{"compound": "PbFeNpO6", "space_group": "P-31c", "method": "r²SCAN+U", "electrons per atom (filled shells, Np 6d)": 1.7, "band centre from the valence band top (filled shells, Np 6d) [eV]": -4.17, "electrons per atom (filled shells, Np 5f)": 3.5, "band centre from the valence band top (filled shells, Np 5f) [eV]": -2.61, "electrons per atom (filled shells, O 2p)": 4.7, "band centre from the valence band top (filled shells, O 2p) [eV]": -2.90}
{"compound": "RbHg2Cl5", "space_group": "P21/m", "method": "r²SCAN+rVV10", "electrons per atom (filled shells, Rb 4p)": 6.0, "band centre from the valence band top (filled shells, Rb 4p) [eV]": -8.83, "electrons per atom (filled shells, Hg 5d)": 9.9, "band centre from the valence band top (filled shells, Hg 5d) [eV]": -5.34, "electrons per atom (filled shells, Cl 3p)": 5.6, "band centre from the valence band top (filled shells, Cl 3p) [eV]": -1.52}
{"compound": "RbKAuI", "space_group": "R3m", "method": "HSE", "theoretical least direct gap [eV]": 3.43, "theoretical band gap with spin-orbit coupling [eV]": 3.25, "theoretical least direct gap with spin-orbit coupling [eV]": 3.37}
{"compound": "C8H18Si2", "space_group": "P21/c", "method": "r²SCAN+rVV10", "electron effective mass [m_e]": 3.00}
{"compound": "KYTiO4", "space_group": "Pbcm", "method": "r²SCAN+SOC", "valence spin splitting [meV]": 0.00, "valence spin splitting coefficient α [eV Å]": 0.00, "conduction spin splitting [meV]": 0.00, "conduction spin splitting coefficient α [eV Å]": 0.00}
{"compound": "Ca2YTaO6", "space_group": "Pc", "method": "r²SCAN", "mean Bader basin volume (Ca) [Å³]": 11.6, "mean Bader basin volume (Y) [Å³]": 12.7, "mean Bader basin volume (Ta) [Å³]": 8.9, "mean Bader basin volume (O) [Å³]": 14.3}
{"compound": "Ba2NbO4", "space_group": "Pnma", "method": "r²SCAN", "mean Bader basin volume (Ba) [Å³]": 24.5, "mean Bader basin volume (Nb) [Å³]": 16.4, "mean Bader basin volume (O) [Å³]": 15.8}
{"compound": "Zr3Ir2AuZn3", "space_group": "P-62m", "method": "r²SCAN", "elastic constant (C11) [GPa]": 249, "elastic constant (C12) [GPa]": 116, "elastic constant (C13) [GPa]": 131, "elastic constant (C33) [GPa]": 171, "elastic constant (C44) [GPa]": 77.0}